First-principles data

Calculations on a ZnBeCaGe2(100) slab [P4/nmm] (6.1 Å thin film) with PET-MAD-S 1.6 (machine-learned potential) yield a surface energy of 0.9 J/m2.